We ran r²SCAN on a (110) thin film of Co3Pt2Al (~8 Å thick ({110} of the parent tetragonal lattice)) and found that its net magnetic moment is 0.98 μB/atom.

When Cu4CrFeSi2Se8 (#38) is calculated with SOGGA11, the net magnetic moment is 0.49 μB/atom.